Computed values

We ran DFT-r2SCAN on orthorhombic Ti4IrN2 [Cmcm] and found that its interband ε2 (3 eV) is 15 and its interband ε2 (5 eV) is 10.

When tetragonal YCr2Si2 [I4/mmm] is calculated with DFT-r2SCAN, the interband ε2 (3 eV) is 18 and the interband ε2 (5 eV) is 7.4.

When monoclinic CaSc3Zr2N6 [C2/m] is calculated with DFT-r2SCAN, the interband ε2 (0.5 eV) is 3.0, the interband ε2 (0.75 eV) is 2.8, the interband ε2 (1 eV) is 1.1, the interband ε2 (1.25 eV) is 0.42, the interband ε2 (1.5 eV) is 0.24 and the interband ε2 (2 eV) is 0.37.

When monoclinic CaPd2Si3 [C2/m] is calculated with DFT-r2SCAN, the interband ε2 (0.5 eV) is 83, the interband ε2 (0.75 eV) is 53, the interband ε2 (1 eV) is 36, the interband ε2 (1.25 eV) is 24, the interband ε2 (1.5 eV) is 21 and the interband ε2 (2 eV) is 17.

When orthorhombic La4Ni3Ir [Pmm2] is calculated with DFT-r2SCAN, the interband ε2 (0.5 eV) is 42, the interband ε2 (0.75 eV) is 26, the interband ε2 (1 eV) is 24, the interband ε2 (1.25 eV) is 25, the interband ε2 (1.5 eV) is 26 and the interband ε2 (2 eV) is 24.

When orthorhombic Ni2Al2Si [Pmmn] is calculated with DFT-r2SCAN, the interband ε2 (3 eV) is 14 and the interband ε2 (5 eV) is 9.4.

When trigonal AgPd2Te3 [P-3m1] is calculated with DFT-r2SCAN, the interband ε2 (0.5 eV) is 29, the interband ε2 (0.75 eV) is 32, the interband ε2 (1 eV) is 31, the interband ε2 (1.25 eV) is 34, the interband ε2 (1.5 eV) is 34 and the interband ε2 (2 eV) is 26.

When rhombohedral Pd6Ag2BAs [R-3] is calculated with DFT-r2SCAN, the interband ε2 (0.5 eV) is 53, the interband ε2 (0.75 eV) is 37, the interband ε2 (1 eV) is 28, the interband ε2 (1.25 eV) is 25, the interband ε2 (1.5 eV) is 24 and the interband ε2 (2 eV) is 21.